First-principles data

r2SCAN meta-GGA run on AgLa6Mg5 (space group Cmmm) finished: mean Bader charge (La) = 0.74 e, mean Bader charge (Mg) = -0.58 e, mean Bader charge (Ag) = -1.52 e
r2SCAN meta-GGA run on Ce6Pa4O19 (space group Cm) finished: volume = 14 Å³/atom